DFT results

| compound | symmetry | case | method | result |
|---|---|---|---|---|
| CdZrSeO6 | P312 | - | DFT (PBEsol) | average high-frequency dielectric constant 4.812; static refractive index n(0) averaged over directions 2.194 |
| CsBr | P63/mmc | - | DFT (PBEsol) | average volume per atom 46.5 Å3/atom |
| SrBi2Ga2O7 | R32 | on the lattice of SrBi2Al2O7 | DFT (PBEsol) | lowest Γ-point phonon frequency excluding acoustic modes (imaginary reported as negative) -98.32 cm^-1; average high-frequency dielectric constant 4.032; static refractive index n(0) averaged over directions 2.008; ne − no -0.180 |
| Ni2CuIn | I4/mmm | - | DFT (PBEsol) | direction-averaged resistivity scaling figure of merit (ρ0λ) 9.848 10⁻¹⁶ Ω m²; ρλ perpendicular to the c-axis 13.21 10⁻¹⁶ Ω m²; ρλ along the c-axis 6.527 10⁻¹⁶ Ω m²; VRH Poisson's ratio 0.337; vL (polycrystal) 5.066 km s⁻¹; polycrystalline transverse sound velocity 2.514 km s⁻¹ |